Formula & Space group & Case & Theory & Remark & Largest shift of a host atom [Å] \\
\hline
Ba$_{3}$Ti$_{2}$SnO$_{9}$ & Cmm2 & neutral Sn antisite on the Ti site, 30-atom host supercell & HSE06 & - & 0.159 \\
TiNbMo$_{6}$ & Amm2 & neutral H interstitial defect, 32-atom host supercell & r²SCAN & - & 0.073 \\
Zr$_{8}$C$_{4}$O & P-4m2 & neutral native O interstitial, 26-atom host supercell & r²SCAN & - & 0.051 \\
CaLa3In12 & P4/mmm & neutral In interstitial, 32-atom cell & r²SCAN & - & 1.188 \\
HfTiMoCu & P4mm & neutral Mo antisite on the Hf site, 32-atom host supercell & r²SCAN & - & 0.108 \\
hexagonal PdTe & - & neutral native Pd interstitial, 32-atom host supercell & r²SCAN & - & 0.194 \\
BaOs$_{4}$Sb$_{12}$ skutterudite & - & neutral Xe interstitial defect, 34-atom host supercell & r²SCAN & doubtful: the cell, or its vacuum, may be too small for this result & 1.326 \\
LiBa3Ru2O9 & P-3m1 & neutral Li interstitial, 30-atom cell & r²SCAN & - & 0.984 \\
MgZn$_{5}$S$_{5}$Se & R3m & neutral native Zn interstitial, 36-atom host supercell & HSE06 & - & 0.165 \\
CaLa$_{9}$Y$_{2}$ & P4/mmm & neutral native Ca interstitial, 24-atom host supercell & r²SCAN & - & 3.033 \\
La$_{2}$AuGe & P2$_{1}$/m & neutral Ar interstitial defect, 32-atom host supercell & r²SCAN & - & 0.352 \\
FeCo$_{6}$Ge & P-6m2 & neutral H interstitial defect, 24-atom host supercell & r²SCAN & - & 0.052 \\
CsRbTe$_{3}$ & Cc & neutral vacant Te site (site 3 of 3), 30-atom host supercell & GGA-PBEsol & - & 0.344 \\
CaMg$_{2}$S$_{3}$ & Immm & neutral Cu interstitial defect, 30-atom host supercell & r²SCAN & - & 0.380 \\
Pd$_{13}$Tl$_{9}$ & P-3m1 & neutral native Pd interstitial, 44-atom host supercell & r²SCAN & - & 0.388 \\
Zr$_{2}$SnPtSe$_{8}$ & P3m1 & neutral O interstitial defect, 36-atom host supercell & r2SCAN+D3(BJ) & - & 2.571 \\
Zr6IrTe2 & P31m & neutral Zr vacancy (14-fold site), 27-atom cell & r²SCAN & - & 0.140 \\
Ir$_{7}$In & Fm-3m & neutral B interstitial defect, 32-atom host supercell & r²SCAN & - & 0.281 \\
Sr$_{2}$ZnAsBi & Cmc2$_{1}$ & neutral vacant Bi site, 30-atom host supercell & r²SCAN & - & 0.374 \\
LaHS2 & P21/m & neutral H interstitial, 32-atom cell & r²SCAN & - & 0.136 \\
Mn$_{2}$FeGa & P4/mmm & neutral He interstitial defect, 32-atom host supercell & GGA-PBEsol & - & 0.210 \\
YCu3Al2 & P6/mmm & neutral Y interstitial, 54-atom cell & r²SCAN & - & 0.951 \\
La$_{2}$RhGe & Amm2 & neutral B interstitial defect, 24-atom host supercell & r²SCAN & - & 0.487 \\
CdZn$_{5}$SeTe$_{5}$ & P3m1 & neutral O interstitial defect, 48-atom host supercell & r²SCAN & - & 0.432 \\
Sn$_{3}$Sb$_{4}$ & P-43m & neutral native Sn interstitial, 28-atom host supercell & r²SCAN & - & 0.164 \\
ordered Ba$_{0.5}$Sr$_{0.5}$Zn & P4/mmm & neutral H interstitial defect, 32-atom host supercell & r²SCAN & - & 0.143 \\
MgCu$_{9}$In$_{2}$ & C2/m & neutral B interstitial defect, 36-atom host supercell & r²SCAN & - & 0.534 \\
K4Cu2AsSb & Amm2 & neutral K interstitial, 32-atom cell & r²SCAN & - & 1.362 \\
Zn$_{7}$SSe$_{6}$ & Imm2 & neutral native Zn interstitial, 28-atom host supercell & r²SCAN & - & 0.187 \\
SrZr$_{2}$Pt$_{2}$ & I4/mmm & neutral native Sr interstitial, 25-atom host supercell & r²SCAN & - & 0.653 \\
Sr2Pd4SnSb3 & P-4m2 & neutral Sr interstitial, 30-atom cell & r²SCAN & - & 2.622 \\
Ti$_{6}$TaAlC$_{4}$ & P-6m2 & neutral O interstitial defect, 48-atom host supercell & r²SCAN & - & 0.086 \\